{"formula": "praseodymium oxytelluride (Pr2O2Te)", "sg": "I4/mmm, no. 139", "case": "fluorine at the oxygen position", "xc": "r²SCAN with HSE06 band edges", "remark": "4f levels left out", "(+/0) CTL above the VBM [eV]": 2.29, "(+/0) CTL below the CBM [eV]": 0.07}